Computed values

At the r2SCAN + SOC level, NbOI$_2$ (C2) (remark: The undoped crystal's own electrons and holes change the coefficient by 10 μV/K or more up to 10¹⁹ per cm³ at 900 K, and the second set's often at heavier doping and lower temperature too. Those values, of which some even have their sign reversed, hang on the gap, and on giving electrons and holes the same relaxation time. r2SCAN usually makes a gap too narrow. HSE06 gives these bands a gap of 1.61 eV) shows a undoped carriers of each sign (600 K) of 1.8e+16 per cm³ and a undoped carriers of each sign (900 K) of 9.2e+17 per cm³.